* bixbyite indium sesquioxide (space group Ia-3), nitrogen interstitial, most stable configuration of each charge state: r²SCAN (remark: not checked against measurements) minimum eigenvalue of the elastic dipole tensor P(q = +3), electron chemical potential at the VBM (positive for a defect that expands the host) 16.2 eV, intermediate principal component of the defect elastic dipole in charge state +3, Fermi energy at the valence-band maximum, positive for a defect that expands the host 18.5 eV, most positive principal value of the elastic dipole tensor for charge state +3, Fermi level pinned at the VBM (positive for an expansive defect) 20.7 eV
* (0001)-oriented β-Si<sub>3</sub>N<sub>4</sub> with surface concentrations of 6.0 × 10¹⁴ NH<sub>2</sub>/cm² and 6.0 × 10¹⁴ NH/cm², surface N atom (bonded to 3 H and Si; donating an H bond to Cl, donating an H bond to N; level with the adsorbate-free surface's top heavy atom) beside intact adsorbed TaCl5, θ = 0.67 nm⁻²: HSE06 ΔSCF on r2SCAN+rVV10 geometries (remark: its lab check passed, but had no case like this; a bond of the surface opens) BE(N 1s) relative to E<sub>vac</sub> of the surface prior to adsorption (single-line experimental calibration) 404.48 eV, nitrogen 1s core-electron binding energy shift (ΔCEBE) from the same level in the substrate 4.04 eV
* few-layer WSe<sub>2</sub> (N = 6, stacking order AbA BcB AbA BcB AbA BcB), atomic planes listed from the bottom, A/B/C for anions and a/b/c for cations: rev-vdW-DF2 with spin-orbit coupling (remark: not checked against measurements) Γ-point valence band edge referenced to the upper vacuum level -5.047 eV, projected weight of the highest-energy valence band state on layer 1 from the bottom 4 %, projected weight of the highest-energy valence band state on layer 2 from the bottom 19 %, projected weight of the highest-energy valence band state on layer 3 from the bottom 28 %, projected weight of the highest-energy valence band state on layer 4 from the bottom 31 %, projected weight of the highest-energy valence band state on layer 5 from the bottom 15 %
* a-SiO<sub>2</sub> (4.1 OH/nm²), band of the umbrella of CH3 bonded to C (one mode per cell) at the reacting site after the step O-H* + Si(nPr)Cl3 → O-Si(nPr)Cl2* + HCl, in-plane cell area of 1.5 nm²: GGA-PBEsol (remark: such values missed their lab check in r2SCAN+rVV10; one small patch, and a learned potential made the glass; the product may have lower forms) harmonic wavenumber 1340 cm-1
* CH<sub>3</sub>NC(CH<sub>2</sub>)NCH<sub>3</sub>(ads) → CH<sub>3</sub>NC(CH<sub>2</sub>)NCH<sub>2</sub>(ads) + H(ads) on the Ru(10-11) surface: optB88-vdW//rev-vdW-DF2 (remark: not checked against measurements) reaction energy with each species adsorbed separately -0.15 eV
* Si-Ge bond-breaking step in wet etching of SiGe (modeled by the SiH<sub>3</sub>-GeH<sub>3</sub> cluster) by liquid water, adduct-free direct route in pure H₂O, 3 explicit waters in addition to the reactants: LC-ωPBE-D3(BJ)/SMD//B3LYP-D4 (remark: this method missed its lab check; ωB97M-V's barriers for Ge and SiGe are far above those from measured etch rates) Δ‡G at 25 °C (greatest increase from the reactants or any preceding local minimum) 117.9 kJ mol⁻¹, log10 k (Eyring, per bond, k in s⁻¹, 25 °C, pure water) -7.9
* amorphous ternary oxide containing gallium and zinc in a mole ratio of 1 to 5, O atom (of a hydroxyl; neighbours Zn at 1.93 Å (which has 4 O), Zn at 2.06 Å (4 O); H at 0.988 Å; 0.99 Å from the defect) at interstitial H (charge -1; as a hydroxyl; nearest metals Zn at 2.4 Å, Zn at 2.4 Å, Zn at 2.6 Å, Zn at 2.6 Å and Zn at 3.3 Å): LAK on r2SCAN geometries (remark: such values missed their lab check; a learned potential made the glass; it may ionize in a larger cell; metals trap two of the electrons, and in HSE06 such forms are almost never as stable as charge +1; includes a lasting rearrangement of the glass) C_Q (e²qQ/h) of ¹⁷O -4.82 MHz, η<sub>Q</sub> 0.52
* amorphous ternary oxide containing indium and zinc in a mole ratio of 2 to 1, O atom (bonded to 4 In at 2.14 to 2.22 Å), undefected host, quenched structure no. 1: r2SCAN with semicore states (remark: such values missed their lab check; a learned potential made the glass) C_Q (e²qQ/h) of ¹⁷O 2.51 MHz
* wurtzite zinc(II) oxide, nitrogen dopant on an oxygen site, charge +1, spin 1, about C1 symmetry, nucleus: Zn with 3 O at 1.93 to 1.96 Å and 1 N at 2.01 Å, 2.01 Å from the atom with the most spin, mean of 2 alike: r2SCAN on HSE06 geometries (remark: this charge is never the stable one; the sign means little, as η is near 1) zinc-67 nuclear quadrupole coupling constant (NQCC) 7.66 MHz
* SiGe etching by aqueous HF<sub>2</sub>⁻ plus NH<sub>4</sub>⁺ (cluster GeH<sub>2</sub>(SiH<sub>3</sub>)-SiH<sub>3</sub>, Ge-Si bond broken), direct mechanism with no adduct intermediate, 3 additional explicit waters, preformed etchant complex at 1 mol/L: PBE0-D3(BJ)/SMD//B3LYP-D4 (remark: this method missed its lab check) Gibbs free energy of association of the separated reactants into the reactant complex at 25 °C 25.0 kJ mol⁻¹, Gibbs free energy of the transition state (Ge–F formation, Ge–Si cleavage and H transfer) relative to the separated reactants at 25 °C 165.9 kJ mol⁻¹, Gibbs energy ΔG of the post-reactive complex relative to the reactants at infinite separation (25 °C) 47.3 kJ mol⁻¹
* Ir(111)-(2×2) with 0.25 ML of O in fcc sites, C atom (in C10H28N5Ta; bonded to N, and to 3 Ir of the surface) of reacted Ta(NMe2)5 (split into C10H28N5Ta (on Ir and O) and 2 × H (on Ir)), θ = 0.98 nm⁻²: RPBE ΔSCF on r2SCAN+rVV10 geometries (remark: its lab check passed, but had no case like this; other products may be lower) C 1s core-level binding energy relative to E<sub>F</sub> (calibrated against one experimental peak) 284.71 eV
* uncovered (110) face of molybdenum, surface Mo atom (bonded to 10 Mo, and to Cl and Mo of the adsorbate; 0.1 Å above the adsorbate-free surface's top heavy atom; one of 2 alike) beside the adsorbed product of the step MoOCl4 → MoOCl3* + Cl*, θ = 0.89 nm⁻²: r2SCAN on r2SCAN+rVV10 geometries (remark: the product may have lower forms) ground-state QTAIM charge of Mo 0.13 e, atoms-in-molecules (AIM) charge on Mo with the core vacancy present and its charge counted -0.34 e, initial-state ΔBE(Mo 3d5/2) range across like atoms (max − min) 0.09 eV